Calculated properties

Ir (space group Fm-3m), H_i-O_Ir defect pair (O off-center), 108-site cell, pair separation 2.06 Å, no common host neighbours, H with 3 and O with 3 Ir neighbours by r²SCAN → off-centre shift of oxygen relative to its lattice site 1.16 Å